Calculated properties

Q: What does r2SCAN meta-GGA give for Ca2ZrO4 [Pbam]?
A: The electronic permittivity by r2SCAN is 3.84.

Task: estimate the r2SCAN meta-GGA result for CdAlBiTe [R3m].
Answer: electronic permittivity by r2SCAN 11.78

Task: estimate the r2SCAN meta-GGA result for ZnTiNb2O8 [C2/c].
Answer: electronic permittivity by r2SCAN 5.64

Q: What does r2SCAN meta-GGA give for Cu2In2Te3S [C2]?
A: The electronic permittivity by r2SCAN is 11.34.

Q: What does r2SCAN meta-GGA give for ordered CdTe0.25S0.75 [I-42m]?
A: The electronic permittivity by r2SCAN is 6.08.

Q: What does r2SCAN meta-GGA give for BaTe2O6 [Cmcm]?
A: The electronic permittivity by r2SCAN is 4.19.

Q: What does r2SCAN meta-GGA give for ordered Ga0.5Al0.5Te [P-6m2]?
A: The electronic permittivity by r2SCAN is 7.79.

Task: estimate the r2SCAN meta-GGA result for AgZnGaSe3 [C2221].
Answer: electronic permittivity by r2SCAN 7.37

Task: estimate the r2SCAN meta-GGA result for BaY2ZnO5 [I4/mcm].
Answer: electronic permittivity by r2SCAN 4.29

Task: estimate the r2SCAN meta-GGA result for KDyTe2 [R-3m].
Answer: electronic permittivity by r2SCAN 5.92

Q: What does r2SCAN meta-GGA give for HgCdTeS [I212121]?
A: The electronic permittivity by r2SCAN is 9.20.

Task: estimate the r2SCAN meta-GGA result for AgCdAlTe3 [I-42d].
Answer: electronic permittivity by r2SCAN 7.57

Task: estimate the r2SCAN meta-GGA result for Bi6TiO8(PO4)2 [C2].
Answer: electronic permittivity by r2SCAN 4.80

Task: estimate the r2SCAN meta-GGA result for Sc2TiO5 [Cmc21].
Answer: electronic permittivity by r2SCAN 4.40

Q: What does r2SCAN meta-GGA give for Mg2Ge3O8 [P63mc]?
A: The electronic permittivity by r2SCAN is 3.35.

Task: estimate the r2SCAN meta-GGA result for UTiNb2O10 [Fddd].
Answer: electronic permittivity by r2SCAN 4.99

Task: estimate the r2SCAN meta-GGA result for BaGaAlO4 [C2].
Answer: electronic permittivity by r2SCAN 3.03

As measured, MgAl2O4 (Fd-3m) has an electronic permittivity of 2.96 (square of refractive index).
Task: estimate the r2SCAN meta-GGA result for MgAl2O4 [Imma].
Answer: electronic permittivity by r2SCAN 2.97

Task: estimate the r2SCAN meta-GGA result for Cd2SnSe4 [I-4].
Answer: electronic permittivity by r2SCAN 7.04

Task: estimate the r2SCAN meta-GGA result for titanite-type CaAlSiO4F.
Answer: electronic permittivity by r2SCAN 2.78

Task: estimate the r2SCAN meta-GGA result for wittichenite BiCu3S3.
Answer: electronic permittivity by r2SCAN 11.12

Task: estimate the r2SCAN meta-GGA result for Sc2S3 [R-3].
Answer: electronic permittivity by r2SCAN 7.05

Task: estimate the r2SCAN meta-GGA result for La3BiO7 [Cmcm].
Answer: electronic permittivity by r2SCAN 4.59

Q: What does r2SCAN meta-GGA give for LiScTeSe [P3m1]?
A: The electronic permittivity by r2SCAN is 7.00.